DFT results

Calculations on Lu$_{7}$Pd$_{2}$Te$_{2}$ (No. 44) with PBE yield a magnetic moment of 0.00 μB/atom. With r2SCAN+rVV10, we obtain for Cu2CdI4 (I-42m) a magnetic moment of 0.00 μB/atom. Calculations on Ba2V3O9 (P21) with r2SCAN+U yield a magnetic moment of 0.00 μB/atom. Calculations on TiS3 (P21/m) with HSE06 yield a magnetic moment of 0.00 μB/atom. With r2SCAN+U, we obtain for Ba$_{3}$CoO$_{5}$ (No. 140) a magnetic moment of 0.00 μB/atom. With r2SCAN+U, we obtain for K$_{2}$Fe$_{2}$MoO$_{5}$ (No. 5) a magnetic moment of 0.50 μB/atom. With r2SCAN, we obtain for CsNaLi$_{2}$(N$_{3}$)$_{4}$ (No. 5) a magnetic moment of 0.00 μB/atom. With r2SCAN+rVV10, we obtain for MgNi(OH)6 (R3) a magnetic moment of 0.00 μB/atom. Calculations on Ta$_{3}$V$_{2}$Ge$_{3}$B (No. 193) with PBE yield a magnetic moment of 0.00 μB/atom. Calculations on RbAlTe2 (I-4m2) with r2SCAN yield a magnetic moment of 0.00 μB/atom. With HSEsol, we obtain for Li$_{5}$Te$_{2}$I (No. 156) a magnetic moment of 0.00 μB/atom. With PBE, we obtain for CaPtO$_{3}$ (No. 63) a magnetic moment of 0.00 μB/atom. Calculations on HfPtGa$_{5}$ (No. 123) with r2SCAN yield a magnetic moment of 0.00 μB/atom. Calculations on Pb$_{3}$Pa$_{2}$O$_{8}$ (No. 139) with r2SCAN yield a magnetic moment of 0.00 μB/atom. Calculations on Nb$_{2}$Co$_{3}$Sn$_{2}$ (No. 115) with r2SCAN yield a magnetic moment of 0.43 μB/atom. Calculations on chloryl fluoride (No. 2) with r2SCAN+rVV10 yield a magnetic moment of 0.00 μB/atom. Calculations on Ta$_{4}$Fe$_{5}$Si$_{3}$ (No. 38) with PBE yield a magnetic moment of 0.19 μB/atom. Calculations on K$_{3}$Cu$_{8}$Te$_{2}$S$_{4}$ (No. 12) with r2SCAN yield a magnetic moment of 0.00 μB/atom. Calculations on URhC$_{2}$ (No. 59) with r2SCAN yield a magnetic moment of 0.00 μB/atom. With r2SCAN+rVV10, we obtain for Cr2CBr2 (P-3m1) a magnetic moment of 0.00 μB/atom. Calculations on NiRhHg$_{4}$ (No. 123) with r2SCAN yield a magnetic moment of 0.00 μB/atom. Calculations on Sr$_{2}$CrWO$_{6}$ (No. 14) with r2SCAN+U yield a magnetic moment of 0.20 μB/atom. With r2SCAN+rVV10, we obtain for YH$_{2}$Cl (No. 11) a magnetic moment of 0.00 μB/atom. With r2SCAN+rVV10, we obtain for CaSe·2H$_{2}$O (No. 99) a magnetic moment of 0.00 μB/atom. Calculations on AgSnTe$_{2}$ (No. 166) with r2SCAN yield a magnetic moment of 0.00 μB/atom. With PBE, we obtain for Mg$_{3}$FeGe$_{2}$ (No. 65) a magnetic moment of 0.00 μB/atom. Calculations on MnFe$_{2}$Au (No. 51) with r2SCAN yield a magnetic moment of 0.00 μB/atom. With r2SCAN+rVV10, we obtain for Ba$_{2}$Cd (No. 139) a magnetic moment of 0.00 μB/atom. Calculations on HgPd(CN)2 (Imm2) with r2SCAN+rVV10 yield a magnetic moment of 0.00 μB/atom. Calculations on Na$_{7}$V$_{2}$F$_{11}$ (No. 12) with r2SCAN+U yield a magnetic moment of 0.00 μB/atom. Calculations on Al2VBO6 (Pnma) with r2SCAN+U yield a magnetic moment of 0.00 μB/atom. Calculations on Li$_{2}$CuHfO$_{4}$ (No. 44) with r2SCAN yield a magnetic moment of 0.00 μB/atom.